| crystal | system | method | shortest Li-S distance [angstrom] |
|---|---|---|---|
| one Li atom on free-standing monolayer 1T-TiS2 with two S vacancies, one in each face and as close as they can be | at the transition state for passing through | r²SCAN+rVV10 | 2.55 |